monoclinic cadmium metaphosphate (CdP2O6) (C2/c, no. 15), at 300 K / r2SCAN / median free path (heat carriers): 10 nm / median lifetime (heat carriers): 4.7 ps
tetragonal yttrium oxytelluride (Y2O2Te) (I4/mmm, no. 139), nitrogen substitutional on oxygen, in the growth that favours it most / r2SCAN with HSE06 band edges / formation energy with Fermi level at valence band top (charge 0): 1.36 eV / formation energy with Fermi level at valence band top (charge -1): 1.37 eV